Computed values

Q: What does vdW-DF-C09 give for AgBaLaS3 (space group Cmcm) (+3% uniaxial deformation along [001], cell otherwise fixed)?
A: The energy relative to the unstrained structure is 6.527 meV/atom and the uniaxial stress (+ tensile, − compressive) is 2.627 GPa.

Q: What does DFT (LDA) give for L12 Pd3Sn (+3% (110) biaxial strain)?
A: The energy relative to the unstrained structure is 24.34 meV/atom and the average in-plane stress (σxx + σyy)/2 (tensile > 0) is 8.490 GPa.

Q: What does BLYP give for Br3CdCl3RbSb (space group P1) (under uniaxial strain of -1.6% in the [100] direction)?
A: The energy relative to the unstrained structure is 0.526 meV/atom and the uniaxial stress (+ tensile, − compressive) is -0.231 GPa.

Q: What does PET-MAD-S 1.6 (machine-learned potential) give for CGaNb2 MAX phase (space group P63/mmc) (-1.2% (11-20) biaxial strain)?
A: The energy relative to the unstrained structure is 4.559 meV/atom and the average in-plane stress (σxx + σyy)/2 (tensile > 0) is -4.110 GPa.

Q: What does DFT (LDA) give for ordered Mg0.4Zn0.6S0.8Te0.2 (space group R3m) (-1.5% (0001) biaxial strain)?
A: The energy relative to the unstrained structure is 3.823 meV/atom and the average in-plane stress (σxx + σyy)/2 (tensile > 0) is -1.908 GPa.

Q: What does MACE-MPA-0 (machine-learned potential) give for 1T-PdSe2 (under uniaxial strain of -1% in the [0001] direction)?
A: The energy relative to the unstrained structure is 0.241 meV/atom and the uniaxial stress (+ tensile, − compressive) is -0.379 GPa.

Task: estimate the EAM (force field) result for AgAlZr2 (space group P4/mmm) (under uniaxial strain of +0.5% in the [110] direction).
Answer: energy relative to the unstrained structure 0.034 meV/atom and uniaxial stress (+ tensile, − compressive) 0.108 GPa

Q: What does PET-OMAD-S (machine-learned potential) give for Al2GaPSb2 (space group P3m1) (+3.6% (0001) biaxial strain, out-of-plane dimension fixed)?
A: The energy relative to the unstrained structure is 25.52 meV/atom and the average in-plane stress (σxx + σyy)/2 (tensile > 0) is 4.049 GPa.

Task: estimate the DFT-PBEsol result for ordered Sc0.25In0.5Ga0.25N (space group C2/m) (+1.5% (010) biaxial strain).
Answer: energy relative to the unstrained structure 6.009 meV/atom and average in-plane stress (σxx + σyy)/2 (tensile > 0) 5.469 GPa

Task: estimate the r2SCAN+rVV10 result for orthorhombic GeS (space group Pnma) (+1.6% uniaxial strain along [001], other dimensions held).
Answer: energy relative to the unstrained structure 0.681 meV/atom and uniaxial stress (+ tensile, − compressive) 0.633 GPa

Q: What does r2SCAN+rVV10 give for CuHgNaSe4Sn (space group I-4) (+2.4% (110) biaxial strain)?
A: The energy relative to the unstrained structure is 7.675 meV/atom and the average in-plane stress (σxx + σyy)/2 (tensile > 0) is 1.887 GPa.

Q: What does PET-OMAD-S (machine-learned potential) give for In2Al4P3As3 (space group P3m1) (-2% biaxial strain in the (0001) plane)?
A: The energy relative to the unstrained structure is 8.547 meV/atom and the average in-plane stress (σxx + σyy)/2 (tensile > 0) is -3.026 GPa.